First-principles data

formula  space group  system  method  remark  result
Pt₃Pd₇  No. 2  Au_Pd (site 1 of 4), 1 in 21  HISS  -  density of electronic states g(E) within roughly 0.4 eV on either side of the Fermi level 0.998 states/eV per atom
HfTiRu  No. 63  -  MS0  doubtful: it includes the strain energy of another functional's geometry  alloy formation enthalpy from the I4/mmm parent compounds Hf₂Ru and Ti₂Ru 20.96 meV/atom
AsSeCl  No. 156  freestanding sheet, 2 layers  rSCAN  doubtful  EA 4.1 eV
RhCo₃ (110) surface  No. 123  3.6 Å film  PBEsol+SOC  -  surface energy σ 2.7 J m-2
GdFe₂B₂  No. 139  -  PBEsol+SOC  -  density of electronic states g(E) within roughly 0.2 eV on either side of the Fermi level 0.838 states/eV per atom; largest atomic spin magnetic moment 6.761 μ_B; magnitude of the largest atomic orbital magnetic moment 0.030 μ_B
HfNb2Sn  P21/m  (010) surface, 5.4 Å film  r²SCAN+D3(BJ)+SOC  -  computed VBM–CBM gap 0.0 eV
KRb₂MoSe₄  No. 121  -  PBEsol  -  V/N 33 Å^3/atom
Cu₃SbS₄  No. 31  Mg_Cu (site 1 of 2), 1 in 12  r2SCAN  -  a 7.640 Å; lattice parameter b 6.578 Å; cell parameter along the c axis 6.306 Å; average distance from the impurity site to the 4 nearest atoms 2.453 Å; ΔV/V (per-atom volumes) 2.349 %
PdAu₄In  -  thin (100)-oriented layer, about 9 Å thick (on the ordered crystal's own axes), with Ag for the outermost Au  PBEsol  -  work function φ 4.4 eV
YScNi₂Zn  No. 44  -  HSE06  -  density of electronic states g(E) within roughly 0.2 eV on either side of the Fermi level 0.477 states/eV per atom
BaSnS₃  No. 62  -  HSE06  -  V/N 25 Å^3/atom
NbPt₈  No. 139  neutral Vac_Pt (next to 1 Nb and 11 Pt), 27-atom cell, Pt-rich  MACE-MPA-0 (machine-learned potential)  -  defect formation enthalpy ΔH_f 1.5 eV
MgVO₃  No. 63  -  PBEsol  -  largest atomic spin magnetic moment 0.992 μ_B
Sn₃Sb₂As (110) surface  No. 139  12.0 Å film  r2SCAN  -  surface energy σ 0.3 J m-2
Fe₂Pt₃Al (010) surface  No. 65  5.8 Å film  rVV10+SOC  doubtful: it includes the strain energy of another functional's geometry  surface energy σ 1.9 J m-2
ZrPtSi₂  No. 11  neutral Vac_Pt, 32-atom cell, from the pure elements  PBEsol  -  defect formation enthalpy ΔH_f 3.1 eV
Y₃Cu₃Al₂In  No. 38  -  PET-OMat-S (machine-learned potential)  -  ΔE_f -0.5 eV atom⁻¹
Ca₂PdAu (110) surface  No. 225  5.0 Å film  r2SCAN  -  work function φ 2.6 eV
Ca4Mg6Zn3In  P1  -  r2SCAN  -  V/N 25 Å^3/atom
VMnFeCo  F-43m  neutral Co vacancy, 32-atom cell, from the pure elements  LDA  doubtful: it includes the strain energy of another functional's geometry  defect formation enthalpy ΔH_f 2.8 eV
HfNi₂Si₂  No. 139  Mg_Hf, 1 in 5  r²SCAN+rVV10+SOC  doubtful: it includes the strain energy of another functional's geometry  substitution energy 2.2 eV
TaW₂  No. 11  -  PBEsol  -  bulk modulus K 285 GPa
Ru₃Co (0001) surface  No. 194  8.3 Å film  vdW-DF-C09  -  surface energy σ 3.3 J m-2
Ag₇Cu  No. 225  neutral Nᵢ, 32-atom cell, from the pure elements  r²SCAN+D3(BJ)  doubtful  defect formation enthalpy ΔH_f 2.8 eV